Calculated properties

Within PET-OMat-S (machine-learned potential), Ga₅N₄As (No. 160) is found to have a formation energy of -0.28 eV atom⁻¹.
Ta₂Mo₂S₇Se (No. 156) was studied in DFT-PBE (remark: doubtful: it includes the strain energy of another functional's geometry), where its formation energy equals -0.96 eV atom⁻¹.
Ge₃Bi₂Se₃Te₃ (No. 12) was studied in SevenNet-l3i5 (machine-learned potential), where its formation energy equals -0.16 eV atom⁻¹.
InSn (No. 194) was studied in rev-vdW-DF2, where its formation energy equals 0.09 eV atom⁻¹.
Sr₂SnRuO₆ (No. 87) was studied in SCAN (remark: doubtful: it includes the strain energy of another functional's geometry), where its formation energy equals -2.24 eV atom⁻¹.
Within DFT-PBE, MgHg₃Zn₂S₆ (No. 156) is found to have a formation energy of -0.53 eV atom⁻¹.
GeSc4Te7 (P-3m1) was studied in DFT (LDA), where its formation energy equals -1.00 eV atom⁻¹.
Within DFT-PBE, PbZnSSe (R3m) is found to have a formation energy of -0.52 eV atom⁻¹.
Hf₂ZrSnO₈ (No. 38) was studied in DFT-PBE, where its formation energy equals -2.98 eV atom⁻¹.
Within vdW-DF, Ag5CoSn2 (Pmm2) is found to have a formation energy of 0.20 eV atom⁻¹.
Within DFT-PBE, La₃ScO₆ (No. 146) (remark: doubtful: it includes the strain energy of another functional's geometry) is found to have a formation energy of -3.27 eV atom⁻¹.
Within SevenNet-0+D3(BJ) (machine-learned potential), Zn₄S₂SeTe (No. 156) is found to have a formation energy of -0.65 eV atom⁻¹.